{"formula": "NaAc2OsO6", "sg": "P21/c", "xc": "r2SCAN meta-GGA", "net moment [μB/atom]": 0.00}